Calculated properties

| crystal | symmetry | case | method | result |
|---|---|---|---|---|
| Fe5GaGe2 | I4/mmm | - | r²SCAN | bulk modulus K 134 GPa |
| L12 ZrAl3 | Pm-3m | (221) surface | r²SCAN | γ_surf 1.40 J/m² |
| BaYAgTe3 | Cmcm, No. 63 | - | r²SCAN | ρ_calc 6.04 g/cm^3; energy relative to competing phases -26 meV per atom; cohesive energy per atom 4.13 eV per atom |
| (11-20) InSn4Te2 surface | R3m, No. 160 | - | r²SCAN | γ_surf 0.48 J/m² |